Simulation summary

single Ge-for-Al substitution 2.2 Å under the mixed Al–Ir termination of IrAl(110) / BEEF-vdW on rescaled rev-vdW-DF2 geometries (remark: the same calculation in rev-vdW-DF2 missed its lab check on pure metals) / E_f(Ge_Al) with respect to solid Ge and Al 1.77 eV / energy of segregation from the corresponding site 4.4 Å deep to this site (negative if favorable) -0.37 eV
Ti substituting for one Si atom at a depth of 4.4 Å in Si-terminated tetragonal WSi2(112) / BEEF-vdW on rescaled rev-vdW-DF2 geometries (remark: the same calculation in rev-vdW-DF2 missed its lab check on pure metals) / E_f(Ti_Si) with respect to solid Ti and Si 0.63 eV
Cu substituting for one Ir atom 2.2 Å beneath the stepped Ir(211) surface / BEEF-vdW on rescaled rev-vdW-DF2 geometries (remark: the same calculation in rev-vdW-DF2 missed its lab check on pure metals) / E_f(Cu_Ir) with respect to solid Cu and Ir 0.10 eV / energy of segregation from the corresponding site 4.6 Å deep to this site (negative if favorable) -0.45 eV
Cu_Al in RuAl(100) (Al termination, depth 5.8 Å) / BEEF-vdW on rescaled rev-vdW-DF2 geometries (remark: the same calculation in rev-vdW-DF2 missed its lab check on pure metals) / E_f(Cu_Al) with respect to solid Cu and Al 2.36 eV
N_Ni defect 0.7 Å beneath the Si-terminated (111) surface of NiSi2, N moves off-site on relaxation / r²SCAN+rVV10 on rescaled rev-vdW-DF2 geometries (remark: the same calculation in rev-vdW-DF2 missed its lab check on pure metals) / N-for-Ni substitutional energy with μ(N) = E(NH3, gas) − (3/2)E(H2, gas) and μ(Ni) = E(FM bulk Ni) per atom 3.08 eV
one fluorine atom replacing silicon 4.2 Å into CsCl-type RuSi from the (110) facet terminated by ruthenium and silicon / r²SCAN+rVV10 on rescaled rev-vdW-DF2 geometries (remark: the same calculation in rev-vdW-DF2 missed its lab check on pure metals) / substitution energy ΔE_sub (F source: HF gas minus 0.5 H2, Si sink: solid Si) 3.77 eV
F replacing one Ni atom at a depth of 3.8 Å in Ni-terminated δ-Ni2Si(100), unit cell with b < a < c, F leaves the site during geometry optimization / RPBE on rescaled rev-vdW-DF2 geometries (remark: the same calculation in rev-vdW-DF2 missed its lab check on pure metals; the clean slab may be magnetic) / ΔE_sub for μ(F) = E(HF gas) − ½ E(H2 gas) and μ(Ni) = E(FM solid Ni) 3.02 eV
one P atom in Rh(110) (substitutional site, top surface layer) / RPBE on rescaled rev-vdW-DF2 geometries (remark: the same calculation in rev-vdW-DF2 missed its lab check on pure metals) / E_subst for P replacing Rh, with μ(P) = E(PH3, gas) − (3/2)E(H2, gas) and μ(Rh) = E(solid Rh) per atom -1.93 eV / energy of segregation from the corresponding site 5.2 Å deep to this site (negative if favorable) -1.81 eV
F in place of one Si atom in the top plane of the Ni/Si-terminated NiSi(111) surface, axes b < a < c, F relaxes off the site / RPBE on rescaled rev-vdW-DF2 geometries (remark: the same calculation in rev-vdW-DF2 missed its lab check on pure metals; metastable, as the impurity lies lower away from the site) / substitution energy ΔE_sub (F source: HF gas minus 0.5 H2, Si sink: solid Si) 0.16 eV / energy of segregation from the corresponding site 4.9 Å deep to this site (negative if favorable) -2.77 eV
substitutional Pt at a site 3.1 Å below the W(100) surface / rev-vdW-DF2 (remark: this method missed its lab check on pure metals) / E_f(Pt_W) with respect to solid Pt and W 1.04 eV / energy of segregation from the corresponding site 4.6 Å deep to this site (negative if favorable) 0.30 eV
Cl_Si in ZrSi2(021) (Si termination, depth 0.4 Å), axes c < a < b / r²SCAN+rVV10 on rescaled rev-vdW-DF2 geometries (remark: the same calculation in rev-vdW-DF2 missed its lab check on pure metals) / substitution energy ΔE_sub (Cl source: HCl gas minus 0.5 H2, Si sink: solid Si) -1.19 eV / energy of segregation from the corresponding site 5.3 Å deep to this site (negative if favorable) -2.95 eV
Pt_Ir defect 3.5 Å beneath the Si-terminated (011) surface of IrSi, unit cell with b < a < c / r²SCAN+rVV10 on rescaled rev-vdW-DF2 geometries (remark: the same calculation in rev-vdW-DF2 missed its lab check on pure metals) / E_f(Pt_Ir) with respect to solid Pt and Ir -0.27 eV
W on Pd's site in amorphous Pd78Cu6Si16, mean over sites / DFT (r2SCAN) (remark: not checked against measurements; a learned potential made the glass) / E_f of the substitutional defect relative to bulk W and bulk Pd 1.49 eV
Sn in place of one Si atom 4.4 Å below the Co/Si-terminated CoSi(100) surface / RPBE on rescaled rev-vdW-DF2 geometries (remark: the same calculation in rev-vdW-DF2 missed its lab check on pure metals; the clean slab may be magnetic) / substitutional defect formation energy with chemical potentials from solid α-Sn and solid Si 2.53 eV
Ga in place of one Si atom 4.5 Å below the Si-terminated hexagonal MoSi2(10-11) surface / BEEF-vdW on rescaled rev-vdW-DF2 geometries (remark: the same calculation in rev-vdW-DF2 missed its lab check on pure metals) / E_subst for Ga replacing Si, with μ(Ga) = E(GaH3, gas) − (3/2)E(H2, gas) and μ(Si) = E(solid Si) per atom -0.76 eV
substitutional Sn at a site 4.4 Å below the Mo(110) surface / BEEF-vdW on rescaled rev-vdW-DF2 geometries (remark: the same calculation in rev-vdW-DF2 missed its lab check on pure metals) / substitutional defect formation energy with chemical potentials from solid α-Sn and solid Mo 0.68 eV